Calculated properties

We ran PET-OMat-S (machine-learned potential) on PtMnS2 [No. 166] (remark: without LO-TO splitting) and found that its highest-frequency Γ mode without LO–TO splitting is 438 1/cm.
When CrNi2AuN [P4/mmm] is calculated with r2SCAN (remark: not the ground state; doubtful), the bulk modulus B_0 is 200 GPa.
When Si5Ge3C2 [Cm] (at 6 GPa) is calculated with GFN1-xTB (tight binding), the density of states within about 0.2 eV of the Fermi energy is 0.083 states/eV per atom.
When NiPt5 [No. 123] (spins alternating (110) planes) is calculated with r2SCAN (remark: doubtful), the net spin moment is 0.00 μ_B/atom.
When RuCu8 [No. 139] is calculated with HSE06, the bulk modulus B_0 is 144 GPa.
We ran SCAN on KBe2BO3H2 [R32] (on the lattice of KBe2BO3F2) and found that its m_e* is 0.73 m0.
We ran PBEsol on TiZrHfO6 [No. 156] and found that its atomic volume is 10.2 Å³ per atom.
When ZnCd3S2Te2 [No. 160] (-0.5% biaxial strain in the (0001) plane) is calculated with r2SCAN, the theoretical lowest direct band-gap energy E_dir is 0.516 eV.
We ran PET-OMat-S (machine-learned potential) on FeCo2Ni2Pt [Amm2] (Amm2 order with 57% unlike pairs) and found that its ΔE vs. Cm order is -0.659 meV atom⁻¹.
When Ba2Lu2O5 [Ima2] is calculated with SevenNet-0 (machine-learned potential), the atomic volume is 18.2 Å³ per atom.
We ran r2SCAN on WLaSr2O6 [No. 12] (+0.5% biaxial strain in the (001) plane) and found that its density of states within about 0.2 eV of the Fermi energy is 0.443 states/eV per atom, its E_strain is 0.302 meV atom⁻¹ and its avg. in-plane stress (+ = tension) is 0.763 GPa.
When Ta2W2Cu [I4/mmm] is calculated with r2SCAN+rVV10, the theoretical bandgap energy is 0.00 eV.
Experiment gives Ni3Al (Pm-3m) a band gap of 0 eV (Cu3Au type, a metal, no gap). We ran HSE06 on gamma′-trinickel aluminide and found that its theoretical bandgap energy is 0.00 eV.
We ran rev-vdW-DF2 on Ga3AlIn2Se6 [No. 1] (P1 order) and found that its ρ_calc is 4.901 g/cc, its average nearest-neighbor distance is 2.501 angstrom, its a-axis lattice constant is 7.745 angstrom, its b is 8.606 angstrom and its c-axis lattice parameter is 10.81 angstrom.
When AlIn2BP4 [No. 38] is calculated with HSE06, the theoretical lowest direct band-gap energy E_dir is 1.045 eV and the median photon energy hν for optical transitions is 5.118 eV.
We ran r2SCAN on RhPt4 [No. 87] and found that its atomic volume is 15.0 Å³ per atom.